aqueous Si-N acid hydrolysis of SiF3-NHSiH3 (SiN cluster model) with H3O⁺, associative path, 1 extra explicit water, 1 M etchant | r2SCAN-D4/SMD//B3LYP-D4 (remark: this method missed its lab check; with so few waters the separated reactants lie too high, so the etchant seems too reactive) | Gibbs energy of the product complex relative to the separated reactants (25 °C): -44.0 kJ/mol
the aqueous cleavage of the Si-Si bond of SiH2(SiH3)-SiH3 (a cluster model of silicon) by F⁻, 4 further explicit waters, etchant at 1 mol/L, associative path | ωB97M-V/SMD//B3LYP-D4 (remark: this method missed its lab check) | Gibbs energy of the product complex relative to the separated reactants (25 °C): -31.3 kJ/mol
the aqueous cleavage of the Ge-Ge bond of GeH2(OH)-GeH3 (a cluster model of germanium) by OH⁻ with N(CH3)4⁺, 3 further explicit waters, etchant at 1 mol/L, its parts already together, associative path | PBE0-D3(BJ)/SMD//B3LYP-D4 (remark: this method missed its lab check) | Gibbs energy of the product complex relative to the separated reactants (25 °C): 15.8 kJ/mol
cleavage of the In–N bond by aqueous OH⁻ in the In(OH)2(H2O)-NH2 cluster model of InN, hydrolysis in 1 M etchant with 3 extra explicit solvent waters | r2SCAN-D4/SMD//B3LYP-D4 (remark: this method missed its lab check; includes the metal's uptake of water; the metal may hold too few waters) | Gibbs energy of the product complex relative to the separated reactants (25 °C): -9.1 kJ/mol